Simulation summary

## rocksalt MgO/BeO (110) superlattice, 5 and 1 cation planes in turn, stress-free, space group Pm, pseudocubic axes a ≤ b
LDA results
remark: the same calculation in PBEsol on the r2SCAN+rVV10 structure missed its lab check
electronic contribution to the permittivity along a: 3.11
high-frequency dielectric constant along b: 3.11
ε∞ along c: 3.12

## Si0.5Ge0.5(100)-(2×1), with one Cl on each dimer atom, etch step (*Si)2GeCl2 + Cl2(g) → (*Si)GeCl3 + *SiCl (Cl2 breaking the Ge-Si back bond; once the site has reacted with 1 Cl2), at a site where one Ge atom starts bonded to Cl at 2.14, Cl at 2.24, Si at 2.37, Si at 2.46 Å, 1.22 nm² cell
HSE06-D3(BJ)//r2SCAN+rVV10 results
remark: not checked against measurements; includes the strain of a crowded layer; one random arrangement of the alloy
E_ads before reaction (negative = bound): -0.22 eV
product energy with respect to the separated reactants: -2.38 eV